Computed values

1. Ba$_{3}$FeTa$_{2}$O$_{9}$ in P$\bar{3}$m1, +1.5% biaxial strain in the (0001) plane: r²SCAN (remark: doubtful: the cells may be in different spin or electronic states, so their differences needn't come from the stated change) d$_{min}$(Ta–first shell) 1.933 Å
2. NiTaNb$_{2}$W$_{4}$ in C2/m: r²SCAN d$_{min}$(Ta–first shell) 2.749 Å, first-shell Ta bond distance (max.) 2.756 Å
3. TaWMo$_{3}$ in Cm: r²SCAN d$_{min}$(Ta–first shell) 2.767 Å, first-shell Ta bond distance (max.) 2.780 Å